| Crystal | Symmetry | Case | Method | Remark | Result |
|---|---|---|---|---|---|
| Si | - | Ag–H defect pair (Ag$_{\mathrm{Si}}$–H$_{\mathrm{i}}$), charge +1, spin 1/2, about C1 symmetry, nucleus: Si with 3 Si at 2.31 to 2.38 Å and 1 Ag at 2.40 Å, 4.16 Å from the atom with the most spin | HSE06 hybrid DFT | - | net spin within the atom's Voronoi cell 0.096 electrons; s-projected spin magnetization within the atom's PAW sphere 0.003 electrons; p contribution to the site's PAW-sphere spin magnetisation 0.037 electrons; d contribution to the site's PAW-sphere spin magnetisation 0.002 electrons |
| 3C-SiC | F-43m | Cl on C's site, 3C polytype, charge +2, spin 1/2, about Td symmetry, nucleus: C with 4 Si at 1.87 to 1.89 Å, 3.57 Å from the atom with the most spin, mean of 6 alike | r2SCAN on HSE06 geometries | the cell is far too small for this state | net spin within the atom's Voronoi cell 0.003 electrons |
| m-HfO$_2$ | - | Al–vacancy defect pair (AlHf–VO), charge 0, spin 1/2, on the O site with 3 Hf at a mean 2.08 Å, about C1 symmetry, nucleus: Hf with 6 O at 2.03 to 2.25 Å, 3.41 Å from the atom with the most spin | HSE06 hybrid DFT | - | net spin within the atom's Voronoi cell 0.236 electrons; s-projected spin magnetization within the atom's PAW sphere 0.004 electrons; p contribution to the site's PAW-sphere spin magnetisation 0.006 electrons; d contribution to the site's PAW-sphere spin magnetisation 0.105 electrons |